Calculations on Ba2RhPtGe in P4/nmm, No. 129 with r2SCAN yield an ε′(633 nm) of 5.5 and an ε2 at 633 nm of 10.

With r2SCAN, we obtain for Nb2VRu in P4/mmm, No. 123 an ε′(633 nm) of -6.7 and an ε2 at 633 nm of 37.

With r2SCAN+rVV10, we obtain for Eu3O(OH)4 in P-3m1 an ε′(633 nm) of 2.5 and an ε2 at 633 nm of 1.9.

Calculations on Sc3IrAl3Ge2 in P-62m, No. 189 with r2SCAN yield an ε′(633 nm) of 15 and an ε2 at 633 nm of 19.

Calculations on Fe2MnGa in P4/mmm, No. 123 with r2SCAN yield an ε′(633 nm) of -4.8 and an ε2 at 633 nm of 21.

With r2SCAN, we obtain for Li2PtSi3 in P63/mmc, No. 194 an ε′(633 nm) of 13 and an ε2 at 633 nm of 28.

With r2SCAN, we obtain for Ti6NbIr5 in Immm, No. 71 an ε′(633 nm) of 2.7 and an ε2 at 633 nm of 36.

Calculations on La2YAl3 in Cmmm, No. 65 with r2SCAN yield an ε′(633 nm) of -8.3 and an ε2 at 633 nm of 27.

Calculations on Y2Ni3AuSi4 in P-4m2, No. 115 with r2SCAN yield an ε′(633 nm) of 0.19 and an ε2 at 633 nm of 13.

With r2SCAN, we obtain for LiAu5 in Cmmm an ε′(633 nm) of -14 and an ε2 at 633 nm of 7.2.

With r2SCAN, we obtain for Fe4Rh3 in I4/mmm, No. 139 an ε′(633 nm) of -5.5 and an ε2 at 633 nm of 27.

Calculations on Sr2CaPd7B2 in R-3m, No. 166 with r2SCAN yield an ε′(633 nm) of -0.26 and an ε2 at 633 nm of 16.

Calculations on Ni2RhP in Cmcm with r2SCAN yield an ε′(633 nm) of -2.4 and an ε2 at 633 nm of 20.

With r2SCAN, we obtain for Dy9Sb5O5 in P4/n, No. 85 an ε′(633 nm) of 11 and an ε2 at 633 nm of 4.2.

Calculations on Mg2Pd5GaSi2 in P4/mbm, No. 127 with r2SCAN yield an ε′(633 nm) of -4.8 and an ε2 at 633 nm of 13.

With r2SCAN, we obtain for Sr4Pd2Ga3 in C2/m, No. 12 an ε′(633 nm) of -8.2 and an ε2 at 633 nm of 11.

With r2SCAN, we obtain for PuRh3 in Pm-3m, No. 221 an ε′(633 nm) of -6.1 and an ε2 at 633 nm of 31.

With r2SCAN, we obtain for CaYMgAg in P4mm, No. 99 an ε′(633 nm) of -4.3 and an ε2 at 633 nm of 8.4.

Calculations on Ti2CoCu in P4/mmm, No. 123 with r2SCAN yield an ε′(633 nm) of 5.4 and an ε2 at 633 nm of 15.

With r2SCAN, we obtain for SrPd4Bi2 in P42/mnm an ε′(633 nm) of -8.0 and an ε2 at 633 nm of 16.

Calculations on SrMg2Zn9 in R-3m, No. 166 with r2SCAN yield an ε′(633 nm) of -13 and an ε2 at 633 nm of 38.

Calculations on Rh5IrPt2 in I4/mmm, No. 139 with r2SCAN yield an ε′(633 nm) of -33 and an ε2 at 633 nm of 31.

Calculations on YScIr2 in Fm-3m with r2SCAN yield an ε′(633 nm) of -9.5 and an ε2 at 633 nm of 10.

Calculations on HfNbMnFe in F-43m, No. 216 with r2SCAN yield an ε′(633 nm) of 12 and an ε2 at 633 nm of 32.